Relaxed structures from a DFT study of these cases:
- the reaction Cu* + PMe3(g) → Cu(PMe3)* at a top Cu atom (originally bonded to 3 Cl) on CuCl(110)
- the reaction Cu(PMe3)* + Cl* → Cu vacancy + CuCl(PMe3)(g) at a top Cu atom (originally bonded to 3 Cl) on CuCl(110)
- the reaction Cu* + Cl* → Cu vacancy + CuCl(g) at a top Cu atom (originally bonded to 3 Cl) on CuCl(110)
- the reaction Cu* + Cl* + PMe3(g) → Cu vacancy + CuCl(PMe3)(g) at a top Cu atom (originally bonded to 3 Cl) on CuCl(110)
- the etch reaction CuCl(s) + PMe3(g) → CuCl(PMe3)(g) of bulk CuCl (F-43m)
- a top Cu atom (originally bonded to 3 Cl) carrying 1 PMe3 on CuCl(110)

They can include metastable forms and reference structures, such as a clean host or a free molecule. Learned potentials proposed many of the starting structures, and made any amorphous part.

A slab (C3Cl40Cu40H9P), relaxed in r2SCAN+rVV10 with the first 32 atoms held:
93
Lattice="13.0353 0 0 -4.3451 12.2898 0 0 0 27.5" pbc="T T F"
Cl 12.092 0.632 6
Cl 7.573 3.756 6.148
Cl -0.889 9.803 6.06
Cl 0.627 3.82 6.333
Cl 3.107 6.953 6.313
Cl 5.099 0.715 6.448
Cl 9.608 7.147 6.45
Cl 5.309 10.296 6.463
Cu 8.016 5.711 7.099
Cu 1.366 5.764 7.077
Cu 10.294 0.225 7.222
Cu 11.758 2.483 7.181
Cu 5.871 2.699 7.224
Cu 3.611 8.974 7.188
Cu -2.691 9.455 7.328
Cu -1.094 11.67 7.266
Cu 2.145 3.43 7.918
Cu 6.045 8.844 7.964
Cu 6.531 0.424 8.143
Cu -1.965 7.074 8.071
Cl 1.945 0.923 8.221
Cl 4.275 4.064 8.2
Cu 4.342 6.754 8.201
Cu 12.612 0.35 8.257
Cu 8.169 3.28 8.26
Cl 10.572 4.003 8.264
Cu -0.366 9.421 8.283
Cl 8.449 10.142 8.255
Cl 1.986 10.181 8.281
Cl 8.697 0.835 8.622
Cl 6.624 6.789 8.587
Cl 0.17 7.002 8.607
Cu 11.812 2.8 9.717
Cu 5.545 2.9 9.715
Cu 3.272 8.964 9.698
Cu -3.193 9.335 9.851
Cu -1.213 12.184 9.852
Cl 0.982 3.767 10.009
Cl 5.411 9.906 10.131
Cl 5.336 0.696 10.232
Cl 9.858 6.973 10.185
Cl 3.285 6.807 10.316
Cl 11.832 0.634 10.368
Cl 7.587 3.829 10.363
Cl -1.047 9.963 10.397
Cu 1.125 5.965 10.692
Cu 5.251 12.093 10.737
Cu 7.839 6.11 10.79
Cl 4.313 3.718 11.81
Cl 2.183 0.847 11.903
Cl 11.133 3.901 11.886
Cl 2.283 10.008 11.893
Cl 8.624 9.977 11.946
Cu 1.927 3.492 12.049
Cl -0.132 7.07 12.248
Cu 6.271 9.486 12.187
Cl 8.398 0.841 12.319
Cu 8.989 4.008 12.327
Cu 10.56 6.286 12.266
Cl 6.345 7.011 12.27
Cu 0.116 0.238 12.408
Cu 1.73 12.228 12.397
Cu 0.194 9.757 12.578
Cu 4.006 5.724 12.687
Cu 1.504 5.769 13.201
Cu 9.676 8.542 13.228
Cu 3.945 9.425 13.246
Cu -0.593 2.583 13.262
Cu 8.223 6.273 13.301
Cu 5.378 11.624 13.254
Cu -0.658 12.032 13.345
Cl 11.674 0.63 14.015
Cu 5.039 3.637 13.976
Cl 7.545 4.064 13.967
Cl 3.11 7.247 14.005
Cl -1.454 10.041 14.009
Cl 5.233 1.138 14.11
Cl 1.114 3.745 14.139
Cl 10.056 6.803 14.502
Cl 5.764 9.775 14.454
H 5.289 6.736 15.717
P 4.844 4.375 16.005
H 6.765 5.828 16.091
H 2.675 5.412 16.226
C 5.709 5.943 16.336
H 2.631 3.714 16.717
H 6.683 3.06 16.844
C 3.212 4.634 16.767
H 5.137 2.255 17.127
C 5.651 3.216 17.158
H 5.61 6.216 17.389
H 3.331 4.935 17.81
H 5.635 3.606 18.178

A slab (C3Cl40Cu40H9P), relaxed in r2SCAN+rVV10 with the first 32 atoms held:
93
Lattice="13.0353 0 0 -4.3451 12.2898 0 0 0 27.5" pbc="T T F"
Cl 12.092 0.632 6
Cl 7.573 3.756 6.148
Cl -0.889 9.803 6.06
Cl 0.627 3.82 6.333
Cl 3.107 6.953 6.313
Cl 5.099 0.715 6.448
Cl 9.608 7.147 6.45
Cl 5.309 10.296 6.463
Cu 8.016 5.711 7.099
Cu 1.366 5.764 7.077
Cu 10.294 0.225 7.222
Cu 11.758 2.483 7.181
Cu 5.871 2.699 7.224
Cu 3.611 8.974 7.188
Cu -2.691 9.455 7.328
Cu -1.094 11.67 7.266
Cu 2.145 3.43 7.918
Cu 6.045 8.844 7.964
Cu 6.531 0.424 8.143
Cu -1.965 7.074 8.071
Cl 1.945 0.923 8.221
Cl 4.275 4.064 8.2
Cu 4.342 6.754 8.201
Cu 12.612 0.35 8.257
Cu 8.169 3.28 8.26
Cl 10.572 4.003 8.264
Cu -0.366 9.421 8.283
Cl 8.449 10.142 8.255
Cl 1.986 10.181 8.281
Cl 8.697 0.835 8.622
Cl 6.624 6.789 8.587
Cl 0.17 7.002 8.607
Cu 11.808 2.809 9.723
Cu 5.573 2.911 9.704
Cu 3.28 8.961 9.699
Cu -3.203 9.331 9.856
Cu -1.228 12.21 9.874
Cl 0.972 3.759 10.044
Cl 5.416 9.912 10.119
Cl 5.333 0.702 10.214
Cl 9.852 6.973 10.183
Cl 3.284 6.795 10.308
Cl 11.859 0.645 10.378
Cl 7.597 3.83 10.371
Cl -1.056 9.976 10.387
Cu 1.119 5.968 10.686
Cu 5.287 12.098 10.725
Cu 7.84 6.104 10.807
Cl 4.376 3.712 11.832
Cl 2.213 0.855 11.939
Cl 11.011 3.893 11.908
Cl 2.282 9.938 11.87
Cl 8.639 9.985 11.949
Cu 2.057 3.647 12.062
Cl 6.328 7.035 12.238
Cl -0.167 7.075 12.228
Cu 6.291 9.509 12.174
Cl 8.428 0.857 12.294
Cu 10.492 6.268 12.277
Cu 1.768 12.15 12.297
Cu 0.14 0.282 12.436
Cu 8.872 3.997 12.447
Cu 0.161 9.658 12.527
Cu 4.009 5.717 12.667
Cu 1.528 5.88 13.211
Cu 9.691 8.554 13.243
Cu 3.965 9.427 13.228
Cu 5.382 11.636 13.249
Cu -0.698 2.603 13.28
Cu 8.17 6.314 13.327
Cu -0.624 11.966 13.3
Cl 11.686 0.627 14.039
Cu 4.999 3.521 14.031
Cl 7.38 4.137 14.05
Cl 3.175 7.248 14.011
Cl -1.439 10.003 14.021
Cl 5.345 0.98 14.072
Cl 1.009 3.833 14.071
Cl 5.774 9.793 14.444
Cl 10.024 6.79 14.508
H 2.319 2.317 16.067
P 4.338 3.644 16.093
H 2.543 5.252 16.244
H 3.743 1.329 16.42
C 3.254 2.281 16.625
H 4.105 6.001 16.576
C 3.497 5.115 16.754
H 6.305 2.55 16.961
H 6.454 4.305 17.056
C 5.772 3.469 17.206
H 3.042 2.36 17.694
H 3.323 4.998 17.826
H 5.454 3.439 18.251

A slab (C3Cl40Cu40H9P), relaxed in r2SCAN+rVV10 with the first 32 atoms held:
93
Lattice="13.0353 0 0 -4.3451 12.2898 0 0 0 27.5" pbc="T T F"
Cl 12.092 0.632 6
Cl 7.573 3.756 6.148
Cl -0.889 9.803 6.06
Cl 0.627 3.82 6.333
Cl 3.107 6.953 6.313
Cl 5.099 0.715 6.448
Cl 9.608 7.147 6.45
Cl 5.309 10.296 6.463
Cu 8.016 5.711 7.099
Cu 1.366 5.764 7.077
Cu 10.294 0.225 7.222
Cu 11.758 2.483 7.181
Cu 5.871 2.699 7.224
Cu 3.611 8.974 7.188
Cu -2.691 9.455 7.328
Cu -1.094 11.67 7.266
Cu 2.145 3.43 7.918
Cu 6.045 8.844 7.964
Cu 6.531 0.424 8.143
Cu -1.965 7.074 8.071
Cl 1.945 0.923 8.221
Cl 4.275 4.064 8.2
Cu 4.342 6.754 8.201
Cu 12.612 0.35 8.257
Cu 8.169 3.28 8.26
Cl 10.572 4.003 8.264
Cu -0.366 9.421 8.283
Cl 8.449 10.142 8.255
Cl 1.986 10.181 8.281
Cl 8.697 0.835 8.622
Cl 6.624 6.789 8.587
Cl 0.17 7.002 8.607
Cu 11.866 2.865 9.721
Cu 3.287 8.974 9.678
Cu 5.537 3.08 9.816
Cu -3.228 9.275 9.849
Cu -1.226 12.226 9.884
Cl 1.013 3.766 10.062
Cl 5.429 9.89 10.147
Cl 5.311 0.76 10.159
Cl 9.85 6.956 10.21
Cl 3.267 6.816 10.28
Cl 11.855 0.679 10.37
Cl 7.673 3.749 10.405
Cl -1.07 9.974 10.385
Cu 1.109 5.968 10.73
Cu 5.342 12.063 10.718
Cu 7.919 5.954 10.928
Cl 2.165 0.834 11.923
Cl 4.48 3.803 11.893
Cl 11.097 3.924 11.888
Cl 2.283 9.841 11.871
Cl 8.679 10.035 11.935
Cu 2.247 3.812 12.041
Cu 1.439 11.883 12.106
Cl 6.386 7.007 12.241
Cu 6.314 9.479 12.173
Cl 8.531 0.923 12.266
Cu 10.312 6.293 12.346
Cl -0.176 7.069 12.277
Cu 0.081 0.236 12.416
Cu 4.017 5.879 12.491
Cu 0.06 9.502 12.454
Cu 9.055 3.86 12.639
Cu -0.821 11.888 13.25
Cu -0.653 2.62 13.285
Cu 1.58 5.93 13.256
Cu 9.846 8.77 13.295
Cu 3.969 9.604 13.331
Cu 5.489 11.655 13.301
Cu 7.979 5.981 13.485
Cl 5.295 0.906 13.845
Cl 1.088 3.825 14.011
Cl 3.236 7.299 14.028
Cl 11.694 0.658 14.085
Cu 3.137 12.19 14.056
Cl 7.582 3.878 14.224
Cl -1.307 9.946 14.19
Cl 5.935 9.701 14.416
Cl 9.826 6.915 14.478
P 3.288 11.694 16.165
H 3.678 9.306 16.288
H 1.952 9.691 16.28
H 5.669 11.494 16.554
C 2.923 9.989 16.678
H 5.417 0.139 16.766
H 9.441 0.856 16.807
H 6.588 1.452 16.892
C 4.865 12.094 16.977
C 6.424 0.394 17.095
H 2.902 9.919 17.768
H 4.796 11.907 18.051
H 6.522 0.205 18.166

A slab (C3Cl40Cu40H9P), relaxed in r2SCAN+rVV10 with the first 32 atoms held:
93
Lattice="13.0353 0 0 -4.3451 12.2898 0 0 0 27.5" pbc="T T F"
Cl 12.092 0.632 6
Cl 7.573 3.756 6.148
Cl -0.889 9.803 6.06
Cl 0.627 3.82 6.333
Cl 3.107 6.953 6.313
Cl 5.099 0.715 6.448
Cl 9.608 7.147 6.45
Cl 5.309 10.296 6.463
Cu 8.016 5.711 7.099
Cu 1.366 5.764 7.077
Cu 10.294 0.225 7.222
Cu 11.758 2.483 7.181
Cu 5.871 2.699 7.224
Cu 3.611 8.974 7.188
Cu -2.691 9.455 7.328
Cu -1.094 11.67 7.266
Cu 2.145 3.43 7.918
Cu 6.045 8.844 7.964
Cu 6.531 0.424 8.143
Cu -1.965 7.074 8.071
Cl 1.945 0.923 8.221
Cl 4.275 4.064 8.2
Cu 4.342 6.754 8.201
Cu 12.612 0.35 8.257
Cu 8.169 3.28 8.26
Cl 10.572 4.003 8.264
Cu -0.366 9.421 8.283
Cl 8.449 10.142 8.255
Cl 1.986 10.181 8.281
Cl 8.697 0.835 8.622
Cl 6.624 6.789 8.587
Cl 0.17 7.002 8.607
Cu 11.849 2.85 9.724
Cu 3.25 8.969 9.695
Cu 5.445 2.966 9.815
Cu -3.214 9.361 9.871
Cu -1.236 12.213 9.876
Cl 1.013 3.735 10.062
Cl 5.432 9.824 10.142
Cl 5.312 0.704 10.203
Cl 9.838 7.005 10.173
Cl 3.287 6.805 10.292
Cl 11.882 0.666 10.379
Cl 7.59 3.829 10.367
Cl -1.059 9.972 10.394
Cu 1.134 5.927 10.699
Cu 5.449 11.985 10.741
Cu 7.827 6.08 10.783
Cl 2.169 0.807 11.946
Cl 4.445 3.717 11.908
Cl 11.062 3.942 11.858
Cl 2.278 9.922 11.865
Cl 8.367 0.868 12.04
Cl 8.648 9.995 12.001
Cu 2.196 3.7 12.073
Cu 10.576 6.288 12.232
Cl -0.135 7.095 12.221
Cu 6.273 9.635 12.217
Cl 6.371 6.999 12.297
Cu 1.574 12.052 12.307
Cu 8.89 4.149 12.378
Cu 0.097 0.297 12.494
Cu 3.929 5.769 12.482
Cu 0.136 9.636 12.515
Cu 1.513 5.866 13.239
Cu 8.27 6.485 13.246
Cu -0.694 2.656 13.284
Cu 9.811 8.605 13.273
Cu 3.929 9.382 13.255
Cu 5.167 11.739 13.349
Cu -0.76 11.923 13.322
Cl 11.566 0.705 14.003
Cl 3.209 7.213 14.011
Cl 5.255 0.906 14.085
Cl 1.053 3.802 14.055
Cl -1.398 9.923 14.11
Cl 7.775 3.647 14.19
Cu 7.998 1.336 14.275
Cl 5.757 9.845 14.435
Cl 10.056 6.744 14.486
H 3.447 10.352 15.982
H 1.878 11.178 16.012
P 8.031 0.457 16.241
C 2.867 11.137 16.468
H 5.896 11.828 16.585
H 6.068 1.647 16.969
C 9.624 0.274 17.101
H 10.152 1.228 17.088
C 7.083 1.546 17.354
H 7.542 2.534 17.369
H 2.771 10.903 17.53
H 5.123 12.248 18.134
H 7.052 1.138 18.367
